## one Mo atom on free-standing pristine monolayer 1H-MoTe2, where it lands, in a periodic sheet of 63 atoms
HSE06+rVV10 on r2SCAN+rVV10 geometries results
highest filled level relative to the vacuum (on the atom's side): -4.20 eV
lowest empty level relative to the vacuum (on the atom's side): -3.64 eV

## corundum (alumina), Be substitutional on Al (Be_{Al}), 1E20 defects/cm3 of charge +3, Be relaxes away from the ideal site, phonon scattering by carriers not included
HSE06 (partly with r2SCAN force constants) + T-matrix and Boltzmann transport results
remark: the same calculation in r2SCAN missed its lab check on dopants that give free carriers; the defect's scattering is probably a little low
mean phonon-defect scattering rate from the force-constant change alone (2 THz): 1.8 ns⁻¹
mean phonon-defect scattering rate from the force-constant change alone (3 THz): 9.7 ns⁻¹
mean phonon-defect scattering rate from the force-constant change alone (4 THz): 47 ns⁻¹
mean phonon-defect scattering rate from the force-constant change alone (6 THz): 160 ns⁻¹
mean phonon-defect scattering rate from the force-constant change alone (8 THz): 220 ns⁻¹
mean phonon-defect scattering rate from the force-constant change alone (12 THz): 240 ns⁻¹

## substitutional Cu at the Ta site 1.3 Å below the Al-terminated Al3Ta(110) surface, Cu displaced from the lattice site after relaxation
RPBE on rescaled rev-vdW-DF2 geometries results
remark: the same calculation in rev-vdW-DF2 missed its lab check on pure metals
substitution energy (Cu taken from solid Cu, Ta returned to solid Ta): 1.35 eV
segregation energy (from the like site 4.0 Å deep, negative if this site is favored): -0.06 eV

## 3C-silicon carbide [F-43m], Na substitutional on Si (Na_{Si}), charge state 0, 3 unpaired spins, defect concentration 1e20 cm⁻³
r2SCAN + T-matrix and Boltzmann transport results
remark: this method missed its lab check; leaves out scattering by the defect's spin or reorientation; may not be converged in the phonon mesh; the change in the bonds probably reaches beyond the atoms calculated
lattice thermal conductivity at 200 K: 320 W/(m K)
lattice thermal conductivity at 400 K: 175 W/(m K)
lattice thermal conductivity at 600 K: 125 W/(m K)

## gaseous GeH2(GeH3), name: (germyl)dihydridogermanium
ωB97M-V//ωB97X-D3(BJ) results
remark: not checked against measurements
vertical ionization energy: 8.10 eV
adiabatic ionization energy: 7.36 eV
vertical electron affinity: 1.26 eV
adiabatic electron affinity: 2.10 eV
anion vertical detachment energy: 2.74 eV

## gas-phase dissociation PhPO3H2⁻ → Ph + PO(OH)2⁻, parent molecule: phenylphosphonic acid
ωB97M-V//ωB97X-D3(BJ) results
remark: not checked against measurements; the ion is at best metastable
dissociation energy at 0 K: 1.87 eV

## amorphous In-Ga-Zn oxide (In:Ga:Zn = 1:3:6), O atom (bonded to 2 In and 1 Zn at 1.97 to 2.15 Å), defect-free, quenched sample 4
r²SCAN results
remark: such values missed their lab check; a learned potential made the glass
quadrupole coupling C_Q of ¹⁷O: -2.85 MHz
field-gradient asymmetry η: 0.63

## amorphous SiO2 with 4.1 OH per nm² plus the O-MoOCl3* groups left by O-H* + MoOCl4 → O-MoOCl3* + HCl, H2 adsorbed, 1.45 nm² surface unit cell, gas-phase pressure of 10 Pa
transition-state theory on HSE06-D3(BJ)//r2SCAN+rVV10 results
remark: not checked against measurements; one patch of a glass that a learned potential made; the slab has a lower form
log10 of the equilibrium fractional coverage by the intact molecule, ignoring reactions (250 °C): -6.6

## rebonded SB steps on clean Si(001)-(2×1), reaction Si2H6(g) → Si2H5* + H* (dissociative adsorption) at two neighbouring rebonded atoms at a step's foot (bare Si and bare Si), 4.73 nm² slab cell
rev-vdW-DF2//r2SCAN+rVV10 results
remark: r2SCAN+rVV10 missed its lab check on barriers; other bonds change too; the steps were kept buckled, though a level form with spins is lower in some methods
activation barrier (from the adsorbed state): 0.21 eV
overall barrier (largest rise from any state to a later one): 0.21 eV

## AsH3 adsorbed on fluorinated β-Ga2O3(010) with 2.9 terminal and 8.7 bridging F per nm², molecular adsorption, coverage 0.73 nm⁻²
ωB97M-V//r2SCAN+rVV10 results
remark: not checked against measurements; the surface is metastable, as it has a lower form; a bond of the surface opens
adsorption energy (negative if bound): -1.16 eV

## SiF2 adsorbed on Co/Si-terminated CoSi2(110)
rev-vdW-DF2 results
remark: this method missed its lab check on binding energies
harmonic free energy of adsorption at 10 Pa (200 °C): -0.65 eV
harmonic free energy of adsorption at 10 Pa (300 °C): -0.40 eV
harmonic free energy of adsorption at 10 Pa (400 °C): -0.16 eV

## m-ZrO2 (001) slab in vacuum (P21/c, 4 cation layers), 2 H2O(ads) per side per cell, cell area 27 Å²
r2SCAN+rVV10 results
remark: not checked against measurements; sensitive to the arrangement of H
magnitude of the difference between its faces' vacuum levels: 0.00 eV
change in ionisation energy from the bare film (from the bulk band edge, mean of both faces): -1.25 eV

## a single Cu adatom on TiN(111), with a full layer of O in the places of the next N, and H on one O in three
rev-vdW-DF2 results
remark: the same calculation in r2SCAN+rVV10 missed its lab check on barriers; the adatom is only metastable, as it can react with the surface; an idealized termination
hopping diffusion barrier in the easiest direction: 0.109 eV

## the Σ77 (8-23)[11-2] symmetric tilt grain boundary in CsCl-type RhAl
GGA-PBEsol results
remark: not checked against measurements
grain boundary energy: 1.635 J/m²

## gaseous trimethoxy(methyl)silane (SiMe(OMe)3), C atom (bonded to 3 H and O; one of 3 alike), free gas-phase molecule
r2SCAN on r2SCAN+rVV10 geometries results
Bader charge of C (ground state): 0.53 e
Bader charge of C (with the core hole, counting its charge): -0.54 e
range of the initial-state C 1s shifts over the like atoms (highest less lowest): 0.18 eV

## free-standing Hf0.5Zr0.5O2 slab (parent phase: polar orthorhombic Pca21, orientation: (001), cation layers: 6), polar c axis, alternating Hf/Zr planes, F⁻ and H⁺ added to the positive and negative faces respectively, 1 of each per 26 Å² surface cell
r2SCAN+rVV10 results
remark: not checked against measurements
surface stress along the cell's 5.04 Å edge (positive if tensile): 1.64 N/m
surface stress perpendicular to the cell's 5.04 Å edge (positive if tensile): -0.89 N/m
magnitude of the shear surface stress along the cell's 5.04 Å edge: 1.25 N/m

## IrAl [Pm-3m], Ir-site vacancy (V_{Ir})
r2SCAN + defect scattering theory results
remark: not checked against measurements; may not be converged with the cell's size; spin-orbit coupling would change it
residual resistivity in the dilute limit: 6.58 μΩ cm per at.%

## reaction 3 Ir(acac)3(g) + 7/2 H2(g) + 5 SiH4(g) → Ir3Si5(s) + 9 CH3CHCH2(g) + 9 CH2CO(g) + 9 H2O(g), acac: acetylacetonate
ωB97M(2) with measured sublimation enthalpies and rev-vdW-DF2's formation energy of the solid results
remark: the same calculation in ωB97M-V missed its lab check
reaction enthalpy at 298 K: 3.89 eV

## perovskite SrTiO3 supercell of 4 formula units with 2 Sr replaced by Y and another 1 Sr removed, lowest-energy configuration found, zero stress, space group Pm, pseudocubic axes with a ≤ b ≤ c
GGA-PBEsol results
remark: not checked against measurements; omits the quantum motion that keeps real SrTiO3 non-polar; includes local shifts around the defects
mean polar displacement of Ti along a: 0.043 Å
mean polar displacement of Ti along b: 0.146 Å
mean polar displacement of Ti along c: 0.000 Å

## gaseous Sr(allyl)2, name: bis(allyl)strontium
binary-encounter-Bethe (BEB) theory on Hartree-Fock orbitals with an ωB97M-V threshold results
remark: not checked against measurements
electron-impact ionization rate coefficient (Maxwellian electrons, kT = 2 eV): 2e-15 m³/s
electron-impact ionization rate coefficient (Maxwellian electrons, kT = 3 eV): 9.8e-15 m³/s
electron-impact ionization rate coefficient (Maxwellian electrons, kT = 5 eV): 4.2e-14 m³/s
electron-impact ionization rate coefficient (Maxwellian electrons, kT = 10 eV): 1.7e-13 m³/s

## InGaZnO4 in the R3m structure with 11.1% Al occupancy of the Ga positions (dopant density 1.4×10²¹ cm⁻³), Ga and Zn on separate crystal planes, periodically arranged neutral dopants, cell fixed to the undoped r2SCAN one, spin-orbit interaction omitted
TASK on r2SCAN geometries results
remark: the same calculation in HSE06 missed its lab check
calculated change in the band gap on doping (between the host-like band edges): 0.062 eV

## polar orthorhombic HfO2 (S.G. 29, Pca21), 6.25% O site vacancies, uncompensated, σ = 0, Hf32O60 supercell
LDA results
remark: not checked against measurements
calculated band gap (counting any defect levels): 0.86 eV

## gas-phase dissociative electron attachment e⁻ + W(NtBu)2 → W(NtBu) + NtBu⁻
PBE0-D3(BJ)//ωB97X-D3(BJ) results
remark: not checked against measurements
thermochemical threshold energy at 0 K: 5.12 eV

## gaseous ReF3, name: rhenium trifluoride
ωB97M-V//ωB97X-D3(BJ) results
electronic energy of the quintet relative to the triplet: 0.28 eV